Calculated properties

CoSBr, sheet by DFT (PBEsol) → mean density of states in a window of roughly ±0.4 eV centred on EF 0.393 states/eV per atom
NbB2 (Cmmm, orthorhombic) by RPBE → mean density of states in a window of roughly ±0.4 eV centred on EF 0.347 states/eV per atom
Pt3TeSe5 (P3m1, trigonal) by rVV10 → mean density of states in a window of roughly ±0.4 eV centred on EF 0.317 states/eV per atom
NbTi2Hf2N5 (Cm, monoclinic), neutral titanium-on-hafnium antisite (Ti_Hf) (site 2 of 2), simulation box of 30 atoms by DFT (PBE) → mean density of states in a window of roughly ±0.4 eV centred on EF 0.384 states/eV per atom